## orthorhombic gadolinium aluminate
r2SCAN, with HSE06's ε∞ results
frequency of the highest optical mode at the Γ point (LO–TO splitting included): 754 cm^-1
static birefringence Δn(0): 0.16

## MoO6V3 (R3, no. 146)
r2SCAN+U, with HSE06's ε∞ results
frequency of the highest optical mode at the Γ point (LO–TO splitting included): 691 cm^-1
static birefringence Δn(0): 0.301

## NaYMnWO6 (P21)
r2SCAN+U, with HSE06's ε∞ results
frequency of the highest optical mode at the Γ point (LO–TO splitting included): 858 cm^-1

## orthorhombic ferric molybdate
r2SCAN+U+rVV10, with HSE06's ε∞ results
frequency of the highest optical mode at the Γ point (LO–TO splitting included): 1007 cm^-1
static birefringence Δn(0): 0.173

## HfO6V2 (C2/m, no. 12)
r2SCAN+U, with HSE06's ε∞ results
frequency of the highest optical mode at the Γ point (LO–TO splitting included): 1060 cm^-1

## Zn2CoV2O8 (Cmce)
r2SCAN+U, with HSE06's ε∞ results
frequency of the highest optical mode at the Γ point (LO–TO splitting included): 934 cm^-1
static birefringence Δn(0): 0.215

## Ba2V3O9 (P21)
r2SCAN+U, with HSE06's ε∞ results
frequency of the highest optical mode at the Γ point (LO–TO splitting included): 973 cm^-1
static birefringence Δn(0): 1.17

## In2O7V2 (Fd-3m, no. 227)
r2SCAN+U, with HSE06's ε∞ results
frequency of the highest optical mode at the Γ point (LO–TO splitting included): 780 cm^-1
maximum principal refractive index n_max: 2.47

## Gd3InO6 (R-3, no. 148)
r2SCAN, with HSE06's ε∞ results
frequency of the highest optical mode at the Γ point (LO–TO splitting included): 608 cm^-1
static birefringence Δn(0): 0.25

## orthorhombic FeGaO3 (Pna21)
r2SCAN+U, with HSE06's ε∞ results
frequency of the highest optical mode at the Γ point (LO–TO splitting included): 759 cm^-1

## hexagonal gadolinium indate
r2SCAN, with HSE06's ε∞ results
frequency of the highest optical mode at the Γ point (LO–TO splitting included): 645 cm^-1
static birefringence Δn(0): 0.08

## Ba2MnO3 (C2/c, no. 15)
r2SCAN+U, with HSE06's ε∞ results
frequency of the highest optical mode at the Γ point (LO–TO splitting included): 612 cm^-1
static birefringence Δn(0): 0.514

## MnNa2S4Sn (C2, no. 5)
r2SCAN+rVV10, with HSE06's ε∞ results
frequency of the highest optical mode at the Γ point (LO–TO splitting included): 393 cm^-1
maximum principal refractive index n_max: 2.22

## NbO8V3 (Cm, no. 8)
r2SCAN+U, with HSE06's ε∞ results
frequency of the highest optical mode at the Γ point (LO–TO splitting included): 957 cm^-1
maximum principal refractive index n_max: 2.34

## O4TiV2 (Fd-3m, no. 227)
r2SCAN+U, with HSE06's ε∞ results
frequency of the highest optical mode at the Γ point (LO–TO splitting included): 760 cm^-1

## LiMnTiO4 (P4322)
r2SCAN, with HSE06's ε∞ results
frequency of the highest optical mode at the Γ point (LO–TO splitting included): 773 cm^-1
static birefringence Δn(0): 1.23

## LiMo2O4 (Imma)
r2SCAN+U, with HSE06's ε∞ results
frequency of the highest optical mode at the Γ point (LO–TO splitting included): 635 cm^-1

## Gd3SbO7 (Cmcm)
r2SCAN, with HSE06's ε∞ results
frequency of the highest optical mode at the Γ point (LO–TO splitting included): 770 cm^-1
wavenumber span over which the real part of the dielectric function ε1 is negative, within 770 to 1250 cm⁻¹: 0 cm^-1

## InCrCl6 (C2)
r2SCAN, with HSE06's ε∞ results
frequency of the highest optical mode at the Γ point (LO–TO splitting included): 361 cm^-1

## tetragonal strontium nickel tungstate
r2SCAN+U, with HSE06's ε∞ results
frequency of the highest optical mode at the Γ point (LO–TO splitting included): 853 cm^-1
maximum principal refractive index n_max: 2.09

## MnO6Si2Zn (C2/c, no. 15)
r2SCAN, with HSE06's ε∞ results
frequency of the highest optical mode at the Γ point (LO–TO splitting included): 1120 cm^-1
static birefringence Δn(0): 0.422

## scheelite-type lithium gadolinium molybdate (I-4, no. 82)
r2SCAN+U, with HSE06's ε∞ results
frequency of the highest optical mode at the Γ point (LO–TO splitting included): 921 cm^-1
maximum principal refractive index n_max: 1.98

## CuNiO12V4 (P-1, no. 2)
r2SCAN+U, with HSE06's ε∞ results
frequency of the highest optical mode at the Γ point (LO–TO splitting included): 998 cm^-1
static birefringence Δn(0): 1.38

## manganese uranate (MnUO4) (Imma, no. 74)
r2SCAN+U, with HSE06's ε∞ results
frequency of the highest optical mode at the Γ point (LO–TO splitting included): 775 cm^-1
static birefringence Δn(0): 1.31

## LuMoO4 (C2/c)
r2SCAN+U+rVV10, with HSE06's ε∞ results
frequency of the highest optical mode at the Γ point (LO–TO splitting included): 851 cm^-1

## Ca2O8V3 (C2/m, no. 12)
r2SCAN+U, with HSE06's ε∞ results
frequency of the highest optical mode at the Γ point (LO–TO splitting included): 849 cm^-1
maximum principal refractive index n_max: 2.23

## La3MoO6 (R-3, no. 148)
r2SCAN+U, with HSE06's ε∞ results
frequency of the highest optical mode at the Γ point (LO–TO splitting included): 586 cm^-1

## γ-cobalt metavanadate
r2SCAN+U, with HSE06's ε∞ results
frequency of the highest optical mode at the Γ point (LO–TO splitting included): 1024 cm^-1
maximum principal refractive index n_max: 2.35